First-principles data

We ran r2SCAN+rVV10 on Cs$_3$TeI (P2$_1$/m) and found that its density is 4.17 g/cm³ and its cohesive energy is 2.65 eV/atom.

We ran r2SCAN on monoclinic soda ash and found that its density is 2.61 g/cm³, its energy above competing phases is -234 meV/atom and its cohesive energy is 4.92 eV/atom. When Na2CO3 (C2/m) is measured, the density is 2532 kg/m³ (293 K) and the cohesive energy is 2809.5 kJ/mol, or 4.8531 eV per atom (298 K).

When ThB$_2$C (R$\bar{3}$m) is calculated with r2SCAN+rVV10, the density is 8.94 g/cm³, the energy above competing phases is -8 meV/atom, the cohesive energy is 7.27 eV/atom and the states at Fermi level is 0.17 per eV per atom.

When Cs2Zn5O6 (P-4m2) is calculated with r2SCAN+rVV10, the density is 5.90 g/cm³, the energy above competing phases is 102 meV/atom and the cohesive energy is 3.59 eV/atom.

When La$_2$Ru$_5$B$_4$ (Fmmm) is calculated with r2SCAN, the density is 8.68 g/cm³, the energy above competing phases is 44 meV/atom, the cohesive energy is 6.32 eV/atom and the states at Fermi level is 0.60 per eV per atom.

We ran PBE on CsIr2PS (I4mm) and found that its density is 8.57 g/cm³, its energy above competing phases is 223 meV/atom, its cohesive energy is 4.81 eV/atom and its states at Fermi level is 0.57 per eV per atom.

When YTh$_3$N$_5$ (P3m1) is calculated with r2SCAN, the density is 9.03 g/cm³, the energy above competing phases is 84 meV/atom and the cohesive energy is 6.87 eV/atom.

We ran r2SCAN on Co2Ni4Ge3 (P63/mcm) and found that its density is 9.09 g/cm³, its energy above competing phases is 36 meV/atom, its cohesive energy is 4.58 eV/atom and its states at Fermi level is 0.32 per eV per atom.

When Rh$_2$In$_2$Sn (P$\bar{3}$m1) is calculated with r2SCAN, the density is 9.61 g/cm³, the energy above competing phases is -6 meV/atom, the cohesive energy is 4.24 eV/atom and the states at Fermi level is 0.42 per eV per atom.

When PbSe3 (I4/mcm) is calculated with r2SCAN+rVV10, the density is 6.72 g/cm³, the energy above competing phases is 122 meV/atom, the cohesive energy is 3.01 eV/atom and the states at Fermi level is 0.76 per eV per atom.

When EuRh$_6$Sb$_4$ (P$\bar{6}$m2) is calculated with r2SCAN, the density is 10.37 g/cm³, the energy above competing phases is -34 meV/atom, the cohesive energy is 4.72 eV/atom and the states at Fermi level is 0.66 per eV per atom.

When LuZrPd$_2$ (Pmmn) is calculated with r2SCAN, the density is 10.00 g/cm³, the energy above competing phases is 13 meV/atom, the cohesive energy is 5.36 eV/atom and the states at Fermi level is 0.56 per eV per atom.

We ran r2SCAN on alpha-rhombohedral boron and found that its density is 2.48 g/cm³, its energy above competing phases is 0 meV/atom and its cohesive energy is 6.19 eV/atom. Experiment gives B (phase not stated) a cohesive energy of 5.81 eV per atom. Experiment gives B (β-rhombohedral, R-3m) a density of 2.34 g/cm³ (grown with N2, under 0.2 wt% N).

We ran r2SCAN+rVV10 on Sc$_4$C$_2$PI (R$\bar{3}$m) and found that its density is 4.34 g/cm³, its energy above competing phases is 33 meV/atom, its cohesive energy is 5.71 eV/atom and its states at Fermi level is 0.11 per eV per atom.

We ran r2SCAN+rVV10 on GdTeI (Pmmn) and found that its density is 5.86 g/cm³, its energy above competing phases is 6 meV/atom and its cohesive energy is 4.37 eV/atom.

We ran r2SCAN+rVV10 on Nb$_2$CS$_2$ (P3m1) and found that its density is 5.47 g/cm³, its cohesive energy is 6.55 eV/atom and its states at Fermi level is 0.04 per eV per atom.